First-principles data

SiS2, sheet, two layers, turned 180°, S over a deeper S by HSE06+D3 -> electron affinity 4.77 eV
VSe2H, two-dimensional crystal, bilayer, parallel stacking, Se over Se by HISS -> electron affinity 4.06 eV
PbAt2, two-dimensional crystal by rVV10 -> electron affinity 4.05 eV
ZrSeHI, two-dimensional crystal, bilayer, parallel stacking, Se over H by HSEsol (remark: doubtful) -> electron affinity 2.41 eV